DFT results

## reaction MoH2Cp2* + H* → MoHCp2* + H2* on Si-terminated tetragonal MoSi2(112) precovered with 7.3 H per nm², periodic surface cell of 1.65 square nanometres
RPBE//rev-vdW-DF2 results
remark: the clean surface's value is doubtful; the clean surface's cell may differ in width
change in apparent activation energy relative to the clean surface, both measured from the gas phase: 0.50 eV

## reaction Ir(C2H4)2(Cp)* + O* → Ir(cyclo[CCHCHCHCH])(C2H4)2* + OH* on Ir(111) precovered with 7.4 O per nm², periodic surface cell of 1.61 square nanometres
rev-vdW-DF2 results
remark: this method missed its lab check on clean surfaces' barriers; the clean surface was searched harder than the layer; the clean surface's cell may differ in width
change in apparent activation energy relative to the clean surface, both measured from the gas phase: 0.52 eV

## reaction Ru(Me-amd)2(CO)2* → Ru(Me-amd)(CO)2* + Me-amd* on Al-terminated RuAl(100) precovered with 1.9 CH3CH(CH2)CH3 per nm², 1.61 nm² cell, Me-amd: N,N'-dimethylacetamidinate
r2SCAN+rVV10//rev-vdW-DF2 results
remark: the same calculation in rev-vdW-DF2 missed its lab check on clean surfaces' barriers; the barrier may be far too high, as the path may not begin at the reactant's lowest pose; the clean surface was searched harder than the layer; DFT didn't follow the whole path; the clean surface's value is doubtful; it binds differently on the clean surface
change in apparent activation energy relative to the clean surface, both measured from the gas phase: -0.47 eV

## reaction Ni(CH2CHCH2)(Cp)* → Ni(CH2CHCH2)* + (Cp)* on Ni/Si-terminated NiSi(111) precovered with 3.5 CH3 per nm², periodic surface cell of 1.16 square nanometres
RPBE//rev-vdW-DF2 results
remark: the barrier may be far too high, as the path may not begin at the reactant's lowest pose; the layer rearranges into a higher form than its reference, and a lower one may exist; the clean surface was searched harder than the layer; the clean surface's value is doubtful; it binds differently on the clean surface
change in apparent activation energy relative to the clean surface, both measured from the gas phase: 1.81 eV

## reaction Ti(CH3)Cl3* → TiCl3* + CH3* on Al-terminated γ-TiAl(110) precovered with 6.6 C2H5 per nm², periodic surface cell of 1.37 square nanometres
RPBE//rev-vdW-DF2 results
remark: the barrier may be far too high, as the path may not begin at the reactant's lowest pose; the surface itself rearranges; the layer rearranges into a higher form than its reference, and a lower one may exist; may include a further rebuilding of the surface; it binds differently on the clean surface
change in apparent activation energy relative to the clean surface, both measured from the gas phase: 5.73 eV

## reaction Mo(CH2CHCH2)Cp(CO)2* → Mo(CH2CHCH2)Cp(CO)* + CO* on Mo(321) precovered with 10.8 O per nm², periodic surface cell of 1.67 square nanometres
RPBE//rev-vdW-DF2 results
remark: the barrier may be far too high, as the path may not begin at the reactant's lowest pose; the saddle has no imaginary mode on a rigid slab; the clean surface was searched harder than the layer; it binds differently on the clean surface
change in apparent activation energy relative to the clean surface, both measured from the gas phase: 5.53 eV

## Si₂Cl₆* dissociation to 2 SiCl₃* on NbSi₂(101̄2) (Si-terminated) with a preadsorbed N(CH₃)₂ coverage of 3.3 nm⁻², periodic surface cell of 1.53 square nanometres
RPBE//rev-vdW-DF2 results
remark: the surface itself rearranges; the layer rearranges into a higher form than its reference, and a lower one may exist; the search may have missed a lower arrangement of the layer; a lower path, on which other bonds change too, may exist; the clean surface's value is doubtful; only an estimate, as no saddle converged; it binds differently on the clean surface
change in apparent activation energy relative to the clean surface, both measured from the gas phase: 3.28 eV

## reaction Rh(C2H4)2(acac)* → Rh(C2H4)(acac)* + C2H4* on Rh(211) precovered with 7.9 NH per nm², 1.78 nm² cell, acac: acetylacetonate
optB88-vdW//rev-vdW-DF2 results
remark: the same calculation in rev-vdW-DF2 missed its lab check on clean surfaces' barriers; a lower path, on which other bonds change too, may exist; it binds differently on the clean surface
change in apparent activation energy relative to the clean surface, both measured from the gas phase: 2.69 eV

## the reaction SiH2I2* → SiHI2* + H* on Co/Si-terminated CoSi(100) precovered with 5.1 I per nm², 1.17 nm² cell
optB88-vdW//rev-vdW-DF2 results
remark: the same calculation in rev-vdW-DF2 missed its lab check on clean surfaces' barriers; the layer rearranges into a higher form than its reference, and a lower one may exist; the search may have missed a lower arrangement of the layer; it binds differently on the clean surface; the clean surface's value is doubtful
change in apparent activation energy relative to the clean surface, both measured from the gas phase: 1.93 eV

## reaction Al(CH3)3* → Al(CH3)2* + CH3* on Al/Ni-terminated NiAl(110) precovered with 3.0 Me-amd per nm², 1.64 nm² cell, Me-amd: N,N'-dimethylacetamidinate
r2SCAN+rVV10//rev-vdW-DF2 results
remark: the same calculation in rev-vdW-DF2 missed its lab check on clean surfaces' barriers; the saddle has no imaginary mode on a rigid slab; it binds differently on the clean surface; the clean surface's cell may differ in width
change in apparent activation energy relative to the clean surface, both measured from the gas phase: 1.27 eV

## Ta(CH₃)₃Cl₂* → Ta(CH₃)₂Cl₂* + CH₃* on Ta-precovered, Al-terminated Al₃Ta(110) (17.9 Ta/nm²), periodic surface cell of 1.4 square nanometres
optB88-vdW//rev-vdW-DF2 results
remark: the same calculation in rev-vdW-DF2 missed its lab check on clean surfaces' barriers; it binds differently on the clean surface; DFT didn't follow the whole path; the clean surface's value is doubtful; further bonds break past the saddle
change in apparent activation energy relative to the clean surface, both measured from the gas phase: -4.70 eV

## reaction Al(CH3CH(CH2)CH3)3* → Al(CH3CH(CH2)CH3)2* + CH3CH(CH2)CH3* on Al/Sc-terminated Al3Sc(111) precovered with 2.0 acac per nm², 2.03 nm² cell, acac: acetylacetonate
r2SCAN+rVV10//rev-vdW-DF2 results
remark: the same calculation in rev-vdW-DF2 missed its lab check on clean surfaces' barriers; the layer rearranges into a higher form than its reference, and a lower one may exist; it binds differently on the clean surface
change in apparent activation energy relative to the clean surface, both measured from the gas phase: 0.84 eV